Relaxed structures from a DFT study of C on As's site at the Al core of the 90° Shockley partial in AlAs (F-43m)

They can include metastable forms and reference structures, such as a clean host or a free molecule. Learned potentials proposed many of the starting structures, and made any amorphous part.

The defect in the dipole's cell (Al288As287C, charge -1), relaxed in r2SCAN:
576
Lattice="19.6482 -19.728 0.0167 22.0094 19.728 -0.0284 0 0 16.0645" pbc="T T T"
Al 22.743 -16.028 0.014
As 15.678 -13.543 0.012
Al 18.009 -12.724 0.011
As 17.976 -10.262 0.008
As 10.992 -10.238 0.028
Al 20.3 -9.446 0.005
Al 13.31 -9.347 0.028
As 20.334 -6.984 0.007
As 27.228 -7.007 0.002
As 13.33 -6.865 0.04
Al 22.652 -6.162 0.003
Al 29.536 -6.222 0.022
Al 8.627 -6.101 0.044
As 29.601 -3.75 0.018
As 36.278 -3.795 -0.008
As 22.779 -3.696 0.002
Al 3.833 -2.866 0.012
Al 18.126 -2.87 0.03
As 18.56 -0.434 -0.006
Al 1.107 0.417 0.015
As 35.474 2.841 0.01
As 21.192 2.871 -0.005
Al 23.519 3.714 -0.006
Al 37.801 3.723 -0.013
Al 16.692 3.755 -0.001
As 30.657 6.131 0.04
As 16.759 6.199 0.006
As 23.638 6.173 -0.001
Al 19.052 7.001 0.001
Al 25.967 6.995 0.006
Al 32.993 7.001 0.008
As 12.156 9.417 -0.011
As 19.07 9.455 0.006
As 26.007 9.458 0.002
Al 14.457 10.212 0.028
Al 21.37 10.285 -0.003
Al 28.337 10.294 0.016
As 21.327 12.745 -0.007
As 28.312 12.754 -0.002
Al 16.72 13.482 -0.002
Al 23.637 13.571 -0.01
As 23.522 16.03 -0.024
Al 18.887 16.832 -0.022
As 8.643 -3.655 0.068
As 15.75 -3.681 0.056
As 3.44 -0.42 0.075
Al 8.001 0.357 0.067
Al 30.636 3.648 0.1
As 14.429 12.662 0.074
Al 31.917 -3.019 0.23
Al 11.115 -2.944 0.283
Al 13.986 0.61 0.258
As 32.474 -0.609 0.744
Al 11.656 0.617 1.353
As 34.776 -0.613 1.751
Al 12.207 -5.634 1.944
C 12.254 -3.602 1.891
As 28.848 -0.473 1.943
Al 24.362 0.429 1.935
As 10.975 2.938 1.925
As 16.977 -16.836 2.013
Al 19.296 -16.011 2.018
As 19.175 -13.554 2.016
As 26.07 -13.537 1.99
Al 14.478 -12.734 2.02
Al 21.49 -12.736 2.014
As 14.472 -10.252 2.014
As 21.451 -10.277 2.011
As 28.338 -10.285 1.997
Al 23.759 -9.453 2.01
Al 30.653 -9.532 2.009
Al 16.81 -9.426 2.016
Al 9.862 -9.319 2.035
As 30.642 -7.094 2.016
As 16.84 -6.964 2.019
As 23.787 -6.993 2.008
As 9.917 -6.821 2.024
Al 19.175 -6.158 2.014
Al 26.095 -6.189 2.006
As 5.043 -3.671 2.026
As 19.304 -3.695 2.018
As 26.19 -3.724 2.001
Al 14.242 -2.968 1.954
Al 35.149 -3.047 2.018
Al 21.644 -2.861 2.004
Al 28.496 -2.934 2.017
As 15.203 -0.56 2.039
As 22.011 -0.411 1.987
Al 17.458 0.356 2.016
Al 39.322 0.439 1.97
As 17.751 2.834 2.002
As 4.235 2.864 2
As 24.696 2.88 1.991
Al 34.2 3.603 2.021
Al 6.506 3.738 1.963
Al 20.05 3.686 2.005
Al 27.062 3.693 2.002
Al 13.244 3.786 1.969
As 34.151 6.099 2.003
As 13.3 6.226 2.004
As 20.174 6.152 2.008
As 27.152 6.164 2.009
Al 8.719 6.998 1.958
Al 15.606 6.983 2.014
Al 22.482 6.995 2.008
Al 29.498 6.995 2.05
As 15.614 9.43 2.032
As 22.522 9.459 2.007
As 29.543 9.484 2.022
Al 17.909 10.252 2.015
Al 24.841 10.291 2.008
As 17.869 12.708 2.016
As 24.812 12.755 2.001
Al 20.159 13.549 2.002
Al 27.138 13.595 2.006
As 20.041 16.009 1.988
Al 22.333 16.851 1.984
As 21.989 19.306 1.986
Al 32.932 -6.311 2.123
Al 7.392 -2.824 2.065
Al 4.658 0.415 2.055
As 7.027 -0.368 2.185
As 31.766 2.79 2.155
As 32.889 -3.872 2.266
Al 31.077 0.419 2.477
Al 11.423 -2.887 3.59
As 11.811 -0.447 3.629
As 13.302 -6.83 3.931
As 38.116 -0.419 3.92
Al 27.698 0.42 3.898
Al 35.739 0.425 3.889
As 20.446 -16.851 4.024
Al 22.753 -16.028 4.027
As 15.677 -13.552 4.021
As 22.632 -13.57 4.022
Al 24.934 -12.751 4.014
Al 18.007 -12.73 4.021
As 17.978 -10.27 4.018
As 24.886 -10.296 4.016
As 10.996 -10.249 4.031
Al 20.301 -9.452 4.018
Al 27.189 -9.503 4.009
Al 13.303 -9.325 3.988
As 27.184 -7.059 4.015
As 20.337 -6.991 4.015
Al 29.498 -6.344 4.024
Al 22.652 -6.164 4.013
Al 15.666 -6.098 4.027
Al 8.698 -5.983 4.013
As 29.489 -3.921 4.008
As 36.284 -3.771 4.049
As 22.773 -3.703 4.008
As 15.694 -3.641 3.956
As 8.796 -3.485 4.004
Al 3.809 -2.875 4.023
Al 18.093 -2.852 3.987
Al 25.091 -2.88 4.004
As 3.448 -0.423 4.018
As 25.397 -0.423 3.975
Al 1.13 0.422 4
Al 14.091 0.363 3.996
Al 20.887 0.416 4.019
As 14.33 2.845 3.957
As 28.214 2.844 4.032
As 21.203 2.87 4.008
As 35.453 2.868 4.009
As 7.572 2.999 4.001
Al 16.621 3.675 3.999
Al 23.531 3.709 4.001
Al 37.797 3.714 3.987
Al 9.873 3.77 3.954
As 16.724 6.139 4.018
As 9.86 6.22 3.963
As 23.65 6.175 4.009
Al 12.158 7.005 4.007
Al 19.024 6.967 4.014
Al 25.979 7.007 4.013
Al 32.994 6.989 4.016
As 12.15 9.446 4.017
As 19.055 9.427 4.018
As 26.029 9.478 4.012
Al 14.464 10.202 4.047
Al 21.356 10.269 4.015
Al 28.362 10.334 4.019
As 21.317 12.73 4.01
As 28.37 12.814 4.006
Al 16.721 13.497 4.033
Al 23.626 13.56 4.006
As 23.506 16.019 3.994
Al 18.883 16.853 3.987
As 18.541 -0.414 4.062
Al 30.623 3.642 4.148
As 30.653 6.124 4.08
As 14.447 12.641 4.091
Al 31.699 -3.044 4.269
Al 8.055 0.594 4.264
As 31.185 -0.623 4.803
Al 10.385 0.536 5.351
As 28.872 -0.619 5.779
As 12.234 -3.563 5.919
As 34.806 -0.477 5.928
Al 39.304 0.427 5.939
As 10.989 2.89 5.924
As 16.959 -16.845 6.025
Al 19.285 -16.022 6.031
As 19.167 -13.562 6.032
As 26.066 -13.532 6.038
Al 14.51 -12.69 6.023
Al 21.483 -12.745 6.031
As 21.443 -10.285 6.029
As 28.339 -10.283 6.019
As 14.479 -10.217 5.997
Al 23.751 -9.463 6.022
Al 30.648 -9.511 6.044
Al 9.834 -9.38 6.039
Al 16.821 -9.425 6.022
As 16.86 -6.968 6.012
As 23.771 -7.007 6.024
As 9.848 -6.897 6.028
Al 19.189 -6.152 6.018
Al 26.08 -6.22 6.025
Al 12.205 -6.039 6
As 26.15 -3.765 6.021
As 5.039 -3.694 6.016
As 19.294 -3.693 5.989
Al 28.459 -3.041 6.005
Al 21.641 -2.867 6.009
Al 35.125 -2.944 6.039
Al 7.378 -2.816 5.991
Al 14.642 -2.818 6.035
As 22.021 -0.419 6.017
Al 24.34 0.438 5.999
As 4.221 2.87 6.026
As 17.742 2.859 6.016
As 24.676 2.887 6.016
Al 6.497 3.744 6.032
Al 13.268 3.703 5.971
Al 20.054 3.689 6.013
Al 27.029 3.709 6.017
As 13.292 6.163 5.998
As 20.173 6.154 6.021
As 27.134 6.172 6.028
As 34.197 6.176 6.023
Al 8.72 6.996 5.982
Al 15.592 6.96 6.027
Al 22.484 6.99 6.017
As 22.522 9.453 6.02
As 29.514 9.472 6.035
Al 17.908 10.234 6.027
Al 24.841 10.282 6.018
As 17.877 12.687 6.029
As 24.807 12.744 6.012
Al 20.16 13.553 6.016
Al 27.132 13.578 6.006
As 20.042 16.019 5.999
Al 22.335 16.858 6
As 22.007 19.318 5.977
As 30.64 -7.069 6.054
Al 32.941 -6.302 6.111
As 6.762 -0.421 6.103
Al 4.49 0.406 6.062
Al 17.354 0.408 6.065
Al 34.276 3.712 6.051
Al 29.477 6.996 6.064
As 15.609 9.412 6.051
As 32.907 -3.859 6.198
As 14.976 -0.362 6.166
As 31.945 2.842 6.172
Al 32.592 0.461 6.488
As 10.232 -0.416 7.672
Al 10.851 -2.798 7.88
As 25.55 -0.418 7.949
Al 27.933 0.422 7.915
Al 35.962 0.405 7.889
Al 9.896 3.737 7.94
As 20.437 -16.853 8.043
Al 22.741 -16.027 8.047
As 22.635 -13.564 8.041
As 15.676 -13.541 8.036
Al 18.008 -12.726 8.042
Al 24.928 -12.709 8.034
As 17.974 -10.263 8.035
As 24.897 -10.257 8.034
Al 27.209 -9.465 8.028
Al 13.325 -9.41 8.027
Al 20.298 -9.445 8.035
As 20.334 -6.982 8.032
As 27.226 -7.007 8.036
As 13.364 -6.942 8.001
Al 22.652 -6.16 8.032
Al 8.623 -6.123 8.04
Al 15.714 -6.142 8.027
As 36.28 -3.795 8.026
As 8.529 -3.67 8.04
As 15.839 -3.688 8.015
As 22.773 -3.694 8.022
Al 3.84 -2.862 8.037
Al 18.195 -2.872 8.024
Al 25.098 -2.866 8.019
As 18.575 -0.428 8.017
As 38.265 -0.429 7.978
Al 1.112 0.417 8.049
Al 20.89 0.421 8.01
As 35.474 2.841 8.042
As 7.634 2.866 8.012
As 21.196 2.874 8.025
As 28.242 2.862 8.004
As 14.405 3.005 8.011
Al 16.686 3.75 8.027
Al 23.522 3.714 8.024
Al 37.801 3.724 8.017
As 9.86 6.188 7.978
As 16.756 6.195 8.038
As 23.637 6.173 8.031
Al 12.163 6.968 8.007
Al 19.05 7 8.032
Al 25.966 6.993 8.037
Al 32.99 6.987 8.035
As 12.156 9.412 8.02
As 19.069 9.454 8.038
As 26.003 9.456 8.033
Al 21.37 10.285 8.029
Al 28.332 10.287 8.043
As 21.328 12.746 8.025
As 28.305 12.75 8.026
Al 16.72 13.482 8.03
Al 23.639 13.572 8.021
As 23.528 16.032 8.008
Al 18.889 16.832 8.013
As 10.99 -10.256 8.052
Al 29.535 -6.222 8.055
As 29.598 -3.75 8.052
As 3.449 -0.416 8.108
Al 7.943 0.388 8.07
Al 30.634 3.642 8.131
As 30.653 6.123 8.07
Al 14.457 10.21 8.059
As 14.43 12.66 8.106
Al 31.915 -3.02 8.263
Al 13.978 0.601 8.27
As 32.472 -0.609 8.776
Al 11.658 0.587 9.393
As 34.775 -0.613 9.783
As 12.251 -3.569 9.891
As 16.976 -16.832 10.047
As 19.173 -13.553 10.049
As 26.071 -13.538 10.026
Al 21.488 -12.735 10.047
As 14.473 -10.267 10.046
As 21.448 -10.274 10.043
As 28.34 -10.293 10.029
Al 23.756 -9.451 10.044
Al 30.653 -9.535 10.041
Al 16.812 -9.441 10.048
As 30.641 -7.096 10.048
As 16.854 -6.975 10.049
As 23.783 -6.991 10.041
Al 19.189 -6.157 10.045
Al 26.092 -6.188 10.039
Al 12.197 -6.05 9.981
As 19.322 -3.695 10.046
As 26.181 -3.722 10.033
Al 21.659 -2.862 10.035
Al 28.49 -2.934 10.049
Al 14.695 -2.822 10.011
As 28.844 -0.473 9.975
As 22.018 -0.41 10.016
Al 24.365 0.428 9.966
Al 39.326 0.441 10.004
As 4.235 2.864 10.034
As 10.975 2.917 9.951
As 17.769 2.867 10.037
As 24.695 2.878 10.023
Al 6.505 3.738 10.003
Al 20.068 3.703 10.038
Al 27.059 3.685 10.034
Al 13.239 3.782 10.001
As 34.149 6.093 10.035
As 13.298 6.222 10.036
As 20.18 6.164 10.041
As 27.143 6.154 10.041
Al 8.724 6.988 9.99
Al 15.604 6.981 10.046
Al 22.488 7.001 10.04
As 22.525 9.464 10.04
Al 17.909 10.251 10.047
Al 24.843 10.295 10.04
As 17.87 12.708 10.049
As 24.817 12.759 10.034
Al 20.161 13.55 10.035
Al 27.144 13.597 10.038
As 20.049 16.011 10.021
Al 22.343 16.852 10.019
As 21.995 19.308 10.021
Al 19.296 -16.011 10.052
Al 14.48 -12.746 10.052
Al 9.833 -9.388 10.067
As 9.845 -6.901 10.055
As 5.048 -3.667 10.061
Al 35.148 -3.046 10.05
Al 7.382 -2.794 10.093
As 15.271 -0.426 10.089
Al 4.665 0.417 10.094
Al 17.543 0.403 10.059
Al 34.198 3.598 10.053
Al 29.488 6.971 10.082
As 15.614 9.428 10.064
As 29.518 9.454 10.054
Al 32.932 -6.312 10.155
As 7.046 -0.346 10.223
As 31.764 2.787 10.187
As 32.888 -3.872 10.298
Al 31.074 0.417 10.509
As 11.798 -0.395 11.717
Al 27.696 0.418 11.932
Al 35.739 0.426 11.921
Al 24.935 -12.753 12.049
As 24.886 -10.297 12.048
Al 27.189 -9.504 12.038
Al 13.317 -9.383 12.05
As 27.183 -7.06 12.046
As 13.335 -6.899 12.027
Al 22.651 -6.162 12.049
As 29.486 -3.921 12.04
Al 25.087 -2.88 12.041
Al 11.217 -2.765 12.008
As 25.394 -0.422 12.01
As 38.116 -0.419 11.952
Al 1.138 0.422 12.035
As 14.327 2.858 11.996
As 21.211 2.875 12.042
As 35.452 2.868 12.042
As 7.578 2.987 12.038
Al 16.622 3.681 12.038
Al 23.537 3.712 12.035
Al 37.796 3.717 12.023
Al 9.88 3.751 11.992
As 9.864 6.206 11.995
As 23.652 6.177 12.043
Al 12.157 7.002 12.04
Al 19.026 6.97 12.048
Al 25.98 7.007 12.047
As 12.15 9.444 12.049
As 26.027 9.479 12.045
Al 21.359 10.272 12.048
As 21.321 12.733 12.043
As 28.369 12.813 12.043
Al 23.63 13.563 12.04
As 23.52 16.023 12.032
Al 18.885 16.854 12.018
As 20.449 -16.851 12.058
Al 22.756 -16.029 12.063
As 22.633 -13.57 12.054
As 15.673 -13.547 12.062
Al 18.006 -12.731 12.056
As 10.992 -10.265 12.069
As 17.976 -10.271 12.055
Al 20.299 -9.45 12.053
As 20.336 -6.989 12.053
Al 29.497 -6.344 12.055
Al 15.696 -6.118 12.056
Al 8.7 -6.006 12.076
As 36.285 -3.771 12.08
As 15.799 -3.654 12.062
As 22.766 -3.7 12.051
As 8.732 -3.493 12.08
Al 3.829 -2.873 12.072
Al 18.174 -2.854 12.054
As 3.462 -0.421 12.059
As 18.576 -0.411 12.108
Al 14.095 0.38 12.069
Al 20.913 0.42 12.058
As 28.212 2.842 12.065
As 16.724 6.144 12.051
As 30.649 6.117 12.115
Al 32.992 6.976 12.052
As 19.057 9.43 12.051
Al 14.464 10.201 12.079
Al 28.36 10.329 12.055
As 14.447 12.64 12.123
Al 16.721 13.497 12.065
Al 30.621 3.636 12.182
Al 31.697 -3.045 12.301
Al 8.078 0.587 12.336
As 31.184 -0.623 12.836
Al 10.393 0.537 13.485
As 28.871 -0.619 13.813
As 28.339 -10.284 14.048
Al 28.459 -3.041 14.038
As 34.805 -0.477 13.96
Al 24.344 0.439 14.038
Al 39.304 0.427 13.97
As 10.987 2.899 13.984
As 17.746 2.861 14.05
Al 13.269 3.709 14.018
Al 20.058 3.691 14.046
As 13.292 6.167 14.034
Al 8.721 6.994 14.01
As 24.81 12.746 14.046
Al 20.161 13.554 14.048
Al 27.136 13.58 14.049
As 20.042 16.019 14.029
Al 22.336 16.858 14.033
As 22.007 19.318 14.007
As 16.959 -16.845 14.058
Al 19.285 -16.022 14.064
As 19.166 -13.562 14.066
As 26.069 -13.54 14.071
Al 14.509 -12.687 14.073
Al 21.483 -12.745 14.064
As 21.443 -10.284 14.062
As 14.477 -10.212 14.074
Al 23.751 -9.463 14.054
Al 30.648 -9.511 14.075
Al 9.835 -9.378 14.077
Al 16.821 -9.426 14.062
As 30.64 -7.069 14.084
As 16.86 -6.969 14.057
As 23.77 -7.006 14.058
As 9.852 -6.894 14.083
Al 32.941 -6.302 14.142
Al 19.19 -6.153 14.061
Al 26.08 -6.22 14.057
Al 12.211 -6.038 14.07
As 26.15 -3.764 14.055
As 5.061 -3.693 14.074
As 19.295 -3.695 14.077
As 12.254 -3.56 14.138
Al 21.642 -2.866 14.065
Al 35.125 -2.943 14.069
Al 7.407 -2.813 14.114
Al 14.658 -2.816 14.1
As 22.027 -0.419 14.063
Al 4.502 0.404 14.109
Al 17.365 0.41 14.101
As 4.229 2.868 14.061
As 24.678 2.888 14.052
Al 6.51 3.733 14.073
Al 27.03 3.71 14.051
Al 34.276 3.713 14.086
As 20.175 6.156 14.054
As 27.135 6.173 14.061
As 34.197 6.177 14.061
Al 15.593 6.963 14.062
Al 22.486 6.991 14.05
Al 29.478 6.998 14.098
As 15.61 9.414 14.084
As 22.524 9.455 14.053
As 29.516 9.473 14.07
Al 17.908 10.235 14.06
Al 24.843 10.284 14.054
As 17.878 12.688 14.06
As 32.906 -3.859 14.228
As 6.777 -0.423 14.168
As 14.99 -0.359 14.214
As 31.945 2.842 14.206
Al 32.592 0.461 14.52
As 10.276 -0.537 15.772
Al 27.935 0.425 15.949
Al 35.961 0.406 15.92
As 25.554 -0.418 15.986
As 38.264 -0.43 16.008
Al 20.878 0.418 16.049
As 28.245 2.865 16.037
As 14.415 3.011 16.047
Al 9.891 3.757 15.987
As 9.858 6.204 16.014
Al 12.164 6.973 16.042
As 20.438 -16.853 16.074
As 22.636 -13.564 16.072
Al 24.929 -12.71 16.064
As 24.899 -10.257 16.064
Al 27.21 -9.465 16.057
Al 15.69 -6.127 16.058
Al 25.102 -2.866 16.057
As 7.646 2.846 16.052
